First-principles data

[DFT (LDA)] silica(110) surface in C2221, thickness t = 12.9 Å: E_vac − E_VBM = 7.10 eV [observed: SiO2 (amorphous): ionisation energy 9.4 eV]
[DFT-HSE06] SrH2, (111) film, about 10 Å thick, with Cl for the outermost H: E_vac − E_VBM = 7.08 eV
[rev-vdW-DF2] MoSTe in R3m, two-dimensional structure, 1L (remark: doubtful): E_vac − E_VBM = 6.11 eV
[DFT-r2SCAN] cotunnite (lead chloride) in Pnma, (010) surface plane, thickness t = 9.0 Å: E_vac − E_VBM = 7.38 eV
[PBE+D3] In2Ga2P3As(11-20) surface in R3m, thickness t = 10.2 Å: E_vac − E_VBM = 5.14 eV
[PBEsol+D3(BJ)] NaLiH4N2(010) surface in Fdd2, thickness t = 6.3 Å: E_vac − E_VBM = 3.89 eV
[DFT-r2SCAN] KNa2SbS4(001) surface in I-42m, thickness t = 3.9 Å: E_vac − E_VBM = 6.46 eV
[DFT-PBE] InGaSbAs(11-20) surface in R3m, thickness t = 6.6 Å: E_vac − E_VBM = 4.78 eV
[DFT-r2SCAN] Cd5S3SeTe(11-20) surface in R3m, thickness t = 8.5 Å: E_vac − E_VBM = 5.90 eV
[DFT-PBE] strontium calcium germanide SrCaGe in Pnma, (001) surface plane, thickness t = 13.8 Å: E_vac − E_VBM = 2.54 eV
[DFT-PBEsol] monoclinic hafnium oxide(001) surface in P21/c, thickness t = 7.8 Å (remark: doubtful: the cells may differ in a second way, such as a distortion that only some of them made, so their differences needn't come from the stated change): E_vac − E_VBM = 7.24 eV
[DFT (LDA)] zinc-blende SiGe(110) surface, 3.9-Å-thick slab passivated with hydrogen: E_vac − E_VBM = 5.09 eV